Computed values

According to PET-OMat, anharmonic (SCPH) (on a structure that the potential relaxed and DFT didn't), cubic ZrMnF₆ in Fm3̄m (temperature: 300) has a MLIP-based SCPH lowest static phonon frequency of the superlattice at 300 K of 34 cm-1, a static ω of the softest cell-doubling phonon (T = 300 K, SCPH, ML potential) of 34 cm-1, an anharmonicity metric σA (MLFF-based SCPH, T = 300 K) of 0.29, a vibrational free energy at 300 K from SCPH with a machine-learned potential of 1.1 meV/atom and a minimum T with no imaginary phonon modes (SCPH + MLIP) of 0.0 K.